transition-state theory on r2SCAN+rVV10 (no better than guessing on published processes) gives the initial uptake of MoO2Cl2 after the inhibitor aniline (100 Pa; a layer with a one-molecule gap in each cell wherever it stays) on pristine Mo(110) against AlN(0001) whose top-layer Al atoms carry NH2 (75%) or NH3 (25%) (p_precursor = 10 Pa) (remark: this method missed its lab check on sticking probabilities; first steps on ideal surfaces, not a film's selectivity; the limits are for a further step that takes 1 s or no time; this approach missed its lab check on selectivity; uptake on AlN is rough; uptake on Mo(110) may be too high) a lower bound on log10 of the ratio of uptake rates, Mo(110) to AlN, at 250 °C of 2.1, a lower bound on log10 of the ratio of uptake rates, Mo(110) to AlN, at 400 °C of 2.9, a lower bound on log10 of the ratio of uptake rates, Mo(110) to AlN, at 550 °C of 3.4, an upper bound for the uptake rate on Mo(110) relative to that on AlN, as log10, at 250 °C of 5.4, an upper bound for the uptake rate on Mo(110) relative to that on AlN, as log10, at 400 °C of 5.5 and an upper bound for the uptake rate on Mo(110) relative to that on AlN, as log10, at 550 °C of 5.5.